DFT-r2SCAN predicts that Ba2RhPdSn4 in Amm2, #38 has a cell volume per atom of 27.3 A^3/atom.
DFT-PBEsol predicts that InB3P3As in Cm, #8 (-0.5% biaxial strain in the (001) plane) has a cell volume per atom of 15.1 A^3/atom.
DFT-r2SCAN gives MoPt12 in Im-3, #204 a cell volume per atom of 15.8 A^3/atom.
DFT-PBEsol gives Hf2CrPt in P4/mmm a cell volume per atom of 16.7 A^3/atom.